r2SCAN meta-GGA gives a (010) slab of Ca$_2$MnO$_4$ [Pbam] (4.6 Å film) a specific surface energy of 1.81 J m-2.
r2SCAN+SOC predicts that a (110) slab of Ca$_2$CuLa [P4mm] (5.1 Å film) (remark: doubtful: it includes the strain energy of another functional's geometry) has a specific surface energy of 0.58 J m-2.
r2SCAN+rVV10 predicts that Co$_8$Mn$_4$PbSn$_3$ [Pm-3m] has a ΔH$_f$ of -0.11 eV per atom.
DFT-LDA predicts that chlorine at the sulfur position (ClS) (site 1 of 5) in Pt$_2$S$_{10}$Sn$_3$ [C2/m] (1 in 30) (remark: doubtful: it includes the strain energy of another functional's geometry) has an energy of substitution of -0.14 eV.
vdW-DF2 predicts that Nb5W4Mo [P4/mmm] (remark: doubtful: it includes the strain energy of another functional's geometry) has a ΔH$_f$ of -0.01 eV per atom.
DFT-LDA predicts that Ag$_5$ScY$_4$ [P4/mmm] has a calculated band gap of 0.00 eV.
SCAN gives B$_4$Hf$_3$Nb$_3$ [Amm2] (remark: doubtful: it includes the strain energy of another functional's geometry) a ΔH$_f$ of -0.57 eV per atom.
HISS gives O$_7$PV$_3$ [R3m] a magnetic moment per atom of 0.55 μB per atom.
r2SCAN meta-GGA predicts that a neutral missing barium atom (VBa) in AuBaGa [P2$_1$3] (24-atom cell) has a N(E) within ~0.4 eV of E$_F$ of 0.473 states/eV per atom.
r2SCAN+SOC predicts that Al$_2$Au$_6$Cu [Fmmm] has a calculated band gap of 0.00 eV.
r2SCAN+SOC predicts that AgC$_3$Ti$_4$ [P6$_3$/mmc] (remark: doubtful: it includes the strain energy of another functional's geometry) has a ΔH$_f$ of -0.83 eV per atom.
r2SCAN meta-GGA predicts that silver at the palladium position (AgPd) in AlInNi$_2$Pd$_2$Ti$_2$ [P-4m2] (1 in 8) has a length of lattice vector a of 4.295 angstrom, a length of lattice vector c of 6.343 angstrom, a ⟨d$_{NN}$⟩ (dopant site, 13-fold coordination) of 2.828 angstrom and a per-atom volume change ΔV/V$_0$ of 0.590 %.
r2SCAN meta-GGA predicts that a neutral missing manganese atom (VMn) (next to 3 Co, 3 Mn and 6 Nb) in AlCo$_3$Mn$_5$Nb$_3$ [P3m1] (36-atom cell) (remark: doubtful) has a N(E) within ~0.4 eV of E$_F$ of 0.924 states/eV per atom, a degree of spin polarisation around E$_F$ of -6.98 %, a M$_{tot}$ per cell of 19.34 Bohr magnetons and a largest local spin magnetic moment μ$_{spin}$ of 2.799 Bohr magnetons.
r2SCAN meta-GGA gives fluorine at the oxygen position (FO) (next to 1 Cr) in CrIn$_2$O$_8$Te [Cmmm] (1 in 16) a M$_{tot}$ per cell of 5 Bohr magnetons and a largest local spin magnetic moment μ$_{spin}$ of 2.477 Bohr magnetons.
r2SCAN meta-GGA gives CGaMnTi [P6$_3$mc] (remark: doubtful) a wavenumber of the lowest-lying optical phonon at the Brillouin zone centre (negative if imaginary) of 92.35 1/cm.
HSE06 hybrid DFT predicts that the (110) surface of LaRhP [I41md] (4.3 Å film) has a work function φ of 2.88 eV.
r2SCAN meta-GGA predicts that lutetium at the yttrium position (LuY) (next to 4 Pt and 8 Si) in PtSi$_3$Y$_2$ [Fmmm] (1 in 8) has a N(E) within ~0.4 eV of E$_F$ of 0.328 states/eV per atom.
DFT (PBEsol) gives IrMn$_2$Si [F-43m] a wavenumber of the lowest-lying optical phonon at the Brillouin zone centre (negative if imaginary) of 203.2 1/cm.
r2SCAN meta-GGA gives InLaNi [P31m] a length of lattice vector a of 7.601 angstrom and a length of lattice vector c of 4.021 angstrom.
HSE06 hybrid DFT gives molybdenum at the titanium position (MoTi) in GaMg$_2$Ti [P4/mmm] (1 in 8) a N(E) within ~0.4 eV of E$_F$ of 0.381 states/eV per atom.
r2SCAN meta-GGA predicts that ZrTiNb2Mn8 [P3m1] (remark: doubtful: the cells may be in different spin or electronic states, so their differences needn't come from the stated change) has a N(E) within ~0.4 eV of E$_F$ of 1.342 states/eV per atom, a Hill shear modulus of 44.17 GPa, a Young's modulus (Voigt–Reuss–Hill average) of 124.9 GPa and an energy relative to the composition-weighted average of ZrNbMn$_4$ and TiNbMn$_4$ in their P-3m1 forms of 109.9 meV/atom.
r2SCAN meta-GGA gives AsN$_2$S$_2$Y$_6$ [C2/m] a ΔH$_f$ of -1.82 eV per atom.
DFT (PBEsol) gives B$_6$Co$_{21}$Ga$_2$ [Fm-3m] a N(E) within ~0.4 eV of E$_F$ of 1.174 states/eV per atom, a degree of spin polarisation around E$_F$ of -39.78 % and a largest local spin magnetic moment μ$_{spin}$ of 1.557 Bohr magnetons.
DFT-LDA predicts that BaCa2MgSi2O8 [P-3] (remark: doubtful) has a harmonic mean of the directional hole effective masses of 3.474 m₀.
HSE06 hybrid DFT gives a (101) slab of Pd$_5$Zn$_4$Zr [P4/mmm] (11.8 Å film) (remark: doubtful) a N(E) within ~0.2 eV of E$_F$ of 0.332 states/eV per atom.
SG4 predicts that Al$_{16}$Ga$_2$Ir$_3$Rh$_{15}$ [C2/m] (far pair) has a N(E) within ~0.4 eV of E$_F$ of 0.356 states/eV per atom.
HSE06 hybrid DFT gives a (100) slab of Mo$_8$V$_3$ [C2/m] (9.4 Å film) (remark: doubtful: it includes the strain energy of another functional's geometry) a specific surface energy of 3.47 J m-2.
DFT (PBEsol) predicts that silicon at the germanium position (SiGe) in Ba$_4$GeI$_2$Te [P2/m] (1 in 4) has an energy of substitution of 0.53 eV.
r2SCAN+D3(BJ)-ATM+SOC gives the (11-20) surface of CsBr3 [R-3m] (9.6 Å film) a calculated band gap of 2.01 eV.
HSE06 hybrid DFT gives a (110) slab of Al$_5$Ni$_4$Ru [P4/mmm] (8.3 Å film) a calculated band gap of 0.00 eV.
HSE06 hybrid DFT gives a (0001)-cut slab of Au$_4$Nb (about 12 Å thick ({111} on the underlying cubic axes)) a calculated band gap of 0.00 eV.
HSE06 hybrid DFT predicts that Ca2MgCu4 [I4/mcm] has a N(E) within ~0.4 eV of E$_F$ of 0.380 states/eV per atom.